First-principles data

With r2SCAN, we obtain for BaIn3Ga (space group I4mm, tetragonal) a bulk modulus K of 43 GPa.
With r2SCAN+U, we obtain for Rb2GaPuCl6 (space group P21/c, monoclinic) a saturation magnetization of 0.18 T.